Calculated properties

[B2GP-PLYP-D3(BJ)//ωB97X-D3(BJ)] gaseous SiEt(NMe2)3, name: tris(dimethylamino)(ethyl)silane (remark: not checked against measurements): IE_v = 7.44 eV, AIE = 7.11 eV
[optB88-vdW//rev-vdW-DF2] RuO3(ads) on N-precovered Ru(0001) with an N areal density of 5.9 × 10^14 cm⁻², in-plane cell area 1.02 nm² (remark: the same calculation in rev-vdW-DF2 missed its lab check on clean surfaces): adsorption energy (negative values indicate binding) = -3.50 eV, adsorption energy relative to that on the clean surface (positive = destabilized) = 1.37 eV
[LAK] PtGe2 (space group Pnnm), r2SCAN structure, axes c < a < b: areal ballistic conductance for transport normal to the (001) plane = 0.403 ×10¹⁵ S/m², areal ballistic conductance for transport normal to the (100) plane = 0.349 ×10¹⁵ S/m², areal ballistic conductance for transport normal to the (010) plane = 0.480 ×10¹⁵ S/m², areal ballistic conductance for transport normal to the (110) plane = 0.438 ×10¹⁵ S/m², areal ballistic conductance for transport normal to the (101) plane = 0.395 ×10¹⁵ S/m², areal ballistic conductance for transport normal to the (011) plane = 0.420 ×10¹⁵ S/m²
[B2GP-PLYP-D3(BJ)//ωB97X-D3(BJ)] gas-phase electron-impact dissociative ionization C2F3Br + e⁻ → Br⁺ + C2F3 + 2e⁻, parent molecule: bromotrifluoroethylene (remark: this method's mean absolute error is over its lab check's limit): thermochemical onset at 0 K = 15.12 eV